monoclinic HgIn2Te2 (P21/m) by Eliashberg theory (on r2SCAN's linear response, with PBEsol's spin-orbit correction) -> Sommerfeld constant from r2SCAN with any spin-orbit coupling correction included 8.49 mJ/(mol K²), Tc (anisotropic Eliashberg, r2SCAN, any SOC correction included) 3.3 K, λep 1.00, superconducting Tc within the isotropic approximation to Eliashberg theory 3.2 K, r2SCAN Fermi-surface spread of the superconducting gap Δk, including any spin-orbit correction 28 %, clean-limit London penetration depth (r2SCAN, with any spin-orbit correction) 69 nm
hexagonal CrRu3B8 (P-6m2), spin-orbit: if heavy by r2SCAN with the coupling to phonons -> Sommerfeld constant from r2SCAN with any spin-orbit coupling correction included 8.89 mJ/(mol K²)
NiCu7 (Fm-3m) by r2SCAN with the coupling to phonons -> Sommerfeld constant from r2SCAN with any spin-orbit coupling correction included 6.08 mJ/(mol K²)
MgAl3 (R-3m), spin-orbit: if heavy by r2SCAN with the coupling to phonons -> Sommerfeld constant from r2SCAN with any spin-orbit coupling correction included 5.05 mJ/(mol K²)
trigonal ScZrTc4 (P-3m1), spin-orbit: if heavy by r2SCAN with the coupling to phonons -> Sommerfeld constant from r2SCAN with any spin-orbit coupling correction included 28.35 mJ/(mol K²)
Ti3Nb2C3N2 (R-3m), spin-orbit: if heavy by r2SCAN with the coupling to phonons -> Sommerfeld constant from r2SCAN with any spin-orbit coupling correction included 14.84 mJ/(mol K²)
ScNb4C4N (P4/nmm) by r2SCAN with the coupling to phonons -> Sommerfeld constant from r2SCAN with any spin-orbit coupling correction included 11.48 mJ/(mol K²)
cubic La3S4 (I-43d), spin-orbit: if heavy by r2SCAN with the coupling to phonons -> Sommerfeld constant from r2SCAN with any spin-orbit coupling correction included 48.77 mJ/(mol K²)
cubic LaRhSi (P213), spin-orbit: if heavy by r2SCAN with the coupling to phonons -> Sommerfeld constant from r2SCAN with any spin-orbit coupling correction included 2.73 mJ/(mol K²)
cubic Pd6Ag2P (Fm-3m) by r2SCAN with the coupling to phonons -> Sommerfeld constant from r2SCAN with any spin-orbit coupling correction included 9.32 mJ/(mol K²)
orthorhombic lithium aluminide (Pmma), spin-orbit: if heavy by r2SCAN with the coupling to phonons -> Sommerfeld constant from r2SCAN with any spin-orbit coupling correction included 1.11 mJ/(mol K²)
tetragonal ZrNb12N (I4/mmm), spin-orbit: if heavy by r2SCAN with the coupling to phonons -> Sommerfeld constant from r2SCAN with any spin-orbit coupling correction included 84.88 mJ/(mol K²)
trigonal Ti2NbC2N (P-3m1), spin-orbit: if heavy by r2SCAN with the coupling to phonons -> Sommerfeld constant from r2SCAN with any spin-orbit coupling correction included 7.38 mJ/(mol K²)
hexagonal CaYIr4 (P-6m2) by Eliashberg theory (on r2SCAN's linear response, with PBEsol's spin-orbit correction) -> Sommerfeld constant from r2SCAN with any spin-orbit coupling correction included 16.17 mJ/(mol K²), Tc (anisotropic Eliashberg, r2SCAN, any SOC correction included) 1.0 K, λep 0.47, superconducting critical temperature Tc (isotropic Migdal–Eliashberg, r2SCAN, with any spin–orbit coupling correction) 0.8 K, clean-limit London penetration depth (r2SCAN, with any spin-orbit correction) 91 nm, clean-limit coherence length (r2SCAN, with any SOC correction) 296 nm
hexagonal protactinium carbide (P63/mmc) by Eliashberg theory (on r2SCAN's linear response, with PBEsol's spin-orbit correction) -> Sommerfeld constant from r2SCAN with any spin-orbit coupling correction included 4.34 mJ/(mol K²), Tc (anisotropic Eliashberg, r2SCAN, any SOC correction included) 0.0 K, λep 0.32, superconducting critical temperature Tc (isotropic Migdal–Eliashberg, r2SCAN, with any spin–orbit coupling correction) 0.0 K, λ⟨ω²⟩ (r2SCAN, with any SOC correction) 355 meV², logarithmic average phonon frequency ω_log 24.0 meV
MnGaSi (I4/mmm) by r2SCAN with the coupling to phonons -> Sommerfeld constant from r2SCAN with any spin-orbit coupling correction included 3.60 mJ/(mol K²)